DFT results

Q: What does r2SCAN give for CaRuSi in P4/nmm?
A: The ruthenium 4d occupation number per atom is 7.7, the centre of gravity of the occupied Ru 4d states with respect to the Fermi energy is -2.41 eV, the silicon 3p occupation number per atom is 3.1 and the centre of gravity of the occupied Si 3p states with respect to the Fermi energy is -3.11 eV.

Q: What does r2SCAN+U give for RbIn2CrF6 in Pnnm?
A: The rubidium 4p occupation number per atom is 5.9, the centre of gravity of the occupied Rb 4p states with respect to the top of the valence band is -9.79 eV, the indium 5s occupation number per atom is 1.7, the centre of gravity of the occupied In 5s states with respect to the top of the valence band is -1.40 eV, the indium 5p occupation number per atom is 0.6 and the centre of gravity of the occupied In 5p states with respect to the top of the valence band is -3.12 eV.

Task: estimate the r2SCAN+rVV10 result for Au2SnTe3 in P-3m1.
Answer: tellurium 5s occupation number per atom 1.9, centre of gravity of the occupied Te 5s states with respect to the Fermi energy -11.69 eV, tellurium 5p occupation number per atom 4.2 and centre of gravity of the occupied Te 5p states with respect to the Fermi energy -3.50 eV

Task: estimate the r2SCAN+rVV10 result for C10H12Ag2N2O6S8 in P21/c.
Answer: silver 4d occupation number per atom 9.9, centre of gravity of the occupied Ag 4d states with respect to the top of the valence band -2.78 eV, carbon 2p occupation number per atom 2.8, centre of gravity of the occupied C 2p states with respect to the top of the valence band -6.19 eV, oxygen 2p occupation number per atom 4.5 and centre of gravity of the occupied O 2p states with respect to the top of the valence band -4.86 eV